Calculated properties

When Cs2NaLaBr4Cl2 [I4/mmm] is calculated with GGA-PBEsol, the mean clamped-ion dielectric constant is 3.000, the orientationally averaged refractive index in the long-wavelength limit is 1.732 and the Δn (ne − no) is -0.027.